First-principles data

When orthorhombic Sr3Pt2Ga9 (Immm) is calculated with DFT (r2SCAN), the ε_2^inter(0.5 eV) is 58, the ε_2^inter(0.75 eV) is 53, the ε_2^inter(1 eV) is 45, the ε_2^inter(1.25 eV) is 32, the ε_2^inter(1.5 eV) is 26 and the ε_2^inter(2 eV) is 20.

When Mg2GaSi (Amm2) is calculated with DFT (r2SCAN), the ε_2^inter(3 eV) is 37 and the ε_2^inter(5 eV) is 6.2.

When monoclinic TaNb2C3 (C2/m) is calculated with DFT (r2SCAN), the ε_2^inter(0.5 eV) is 43, the ε_2^inter(0.75 eV) is 30, the ε_2^inter(1 eV) is 13, the ε_2^inter(1.25 eV) is 9.3, the ε_2^inter(1.5 eV) is 9.2 and the ε_2^inter(2 eV) is 9.0.

We ran DFT (r2SCAN) on hexagonal Y2Ni12Si7 (P-6) and found that its ε_2^inter(3 eV) is 10 and its ε_2^inter(5 eV) is 8.6.

We ran DFT (r2SCAN) on tetragonal La2Ni4Sn3Sb (P-4m2) and found that its ε_2^inter(3 eV) is 11 and its ε_2^inter(5 eV) is 7.9.

We ran DFT (r2SCAN) on tetragonal TaRu (P4/mmm) and found that its ε_2^inter(0.5 eV) is 17, its ε_2^inter(0.75 eV) is 15, its ε_2^inter(1 eV) is 18, its ε_2^inter(1.25 eV) is 20, its ε_2^inter(1.5 eV) is 19 and its ε_2^inter(2 eV) is 20.

We ran DFT (r2SCAN) on tetragonal SrPtCuGe2 (I-4m2) and found that its ε_2^inter(0.5 eV) is 52, its ε_2^inter(0.75 eV) is 22, its ε_2^inter(1 eV) is 15, its ε_2^inter(1.25 eV) is 10, its ε_2^inter(1.5 eV) is 7.6 and its ε_2^inter(2 eV) is 8.6.

We ran DFT (r2SCAN) on CaPtAl6 (P4/mmm) and found that its ε_2^inter(3 eV) is 17 and its ε_2^inter(5 eV) is 4.7.

When orthorhombic Ba8Cu3In4N5 (Immm) is calculated with r2SCAN+rVV10, the ε_2^inter(0.5 eV) is 10, the ε_2^inter(0.75 eV) is 5.0, the ε_2^inter(1 eV) is 5.8, the ε_2^inter(1.25 eV) is 8.5, the ε_2^inter(1.5 eV) is 11 and the ε_2^inter(2 eV) is 10.

When orthorhombic Pr3Ni4Ge4 (Immm) is calculated with DFT (r2SCAN), the ε_2^inter(3 eV) is 8.9 and the ε_2^inter(5 eV) is 9.0.

When triclinic Pt2Ag2Au5 (P-1) is calculated with DFT (r2SCAN), the ε_2^inter(3 eV) is 9.2 and the ε_2^inter(5 eV) is 5.3.

We ran DFT (r2SCAN) on rhombohedral PdHf3S6 (R-3) and found that its ε_2^inter(3 eV) is 6.5 and its ε_2^inter(5 eV) is 5.6.

When orthorhombic Ni3Cu2Ga8 (Cmmm) is calculated with DFT (r2SCAN), the ε_2^inter(3 eV) is 16 and the ε_2^inter(5 eV) is 8.1.

When orthorhombic Y2Zn5Al (Cmcm) is calculated with DFT (r2SCAN), the ε_2^inter(3 eV) is 13 and the ε_2^inter(5 eV) is 7.6.

When orthorhombic BaZr2S4 (Cmcm) is calculated with DFT (r2SCAN), the ε_2^inter(0.5 eV) is 24, the ε_2^inter(0.75 eV) is 12, the ε_2^inter(1 eV) is 5.2, the ε_2^inter(1.25 eV) is 3.6, the ε_2^inter(1.5 eV) is 4.5 and the ε_2^inter(2 eV) is 7.6.

When tetragonal MoPt2Ag (P4/mmm) is calculated with DFT (r2SCAN), the ε_2^inter(0.5 eV) is 68, the ε_2^inter(0.75 eV) is 67, the ε_2^inter(1 eV) is 52, the ε_2^inter(1.25 eV) is 42, the ε_2^inter(1.5 eV) is 35 and the ε_2^inter(2 eV) is 24.

When cubic YScAuZn (F-43m) is calculated with DFT (r2SCAN), the ε_2^inter(0.5 eV) is 58, the ε_2^inter(0.75 eV) is 24, the ε_2^inter(1 eV) is 12, the ε_2^inter(1.25 eV) is 14, the ε_2^inter(1.5 eV) is 13 and the ε_2^inter(2 eV) is 8.9.

We ran DFT (r2SCAN) on monoclinic Mg2CuSn (P2_1/m) and found that its ε_2^inter(3 eV) is 17 and its ε_2^inter(5 eV) is 3.8.

We ran DFT (r2SCAN) on orthorhombic Ta3Mo (Cmmm) and found that its ε_2^inter(3 eV) is 19 and its ε_2^inter(5 eV) is 16.

We ran r2SCAN+rVV10 on rhombohedral Sr3La3MgTe8 (R-3m) and found that its ε_2^inter(0.5 eV) is 0.11, its ε_2^inter(0.75 eV) is 0.07, its ε_2^inter(1 eV) is 0.67, its ε_2^inter(1.25 eV) is 0.56, its ε_2^inter(1.5 eV) is 1.0 and its ε_2^inter(2 eV) is 0.20.

When monoclinic Ir3Te2Se4 (C2/m) is calculated with DFT (r2SCAN), the ε_2^inter(0.5 eV) is 24, the ε_2^inter(0.75 eV) is 7.6, the ε_2^inter(1 eV) is 13, the ε_2^inter(1.25 eV) is 14, the ε_2^inter(1.5 eV) is 13 and the ε_2^inter(2 eV) is 18.

When Sr3Au4Si4 (Immm) is calculated with DFT (r2SCAN), the ε_2^inter(0.5 eV) is 50, the ε_2^inter(0.75 eV) is 41, the ε_2^inter(1 eV) is 28, the ε_2^inter(1.25 eV) is 17, the ε_2^inter(1.5 eV) is 11 and the ε_2^inter(2 eV) is 10.

When orthorhombic Cu5ZnSi (Cmcm) is calculated with DFT (r2SCAN), the ε_2^inter(3 eV) is 10 and the ε_2^inter(5 eV) is 6.5.

When cubic Ni6Pd2N (Fm-3m) is calculated with DFT (r2SCAN), the ε_2^inter(3 eV) is 11 and the ε_2^inter(5 eV) is 6.6.